Simulation summary

r²SCAN+rVV10 run on clean (110) surface of RuAl, C atom (bonded to 3 F, and to Ru of the surface) of intact adsorbed CF3, at a coverage of 1.00/nm² (remark: at best metastable, as a reacted form is lower) finished: d_min(C–F) = 1.35 angstrom, distance from C to its farthest bonded F neighbor = 1.45 angstrom, adsorbate–substrate bond distance d(C–Ru) = 2.08 angstrom, perpendicular height above the outermost heavy atom of the adsorbate-free substrate = 2.1 angstrom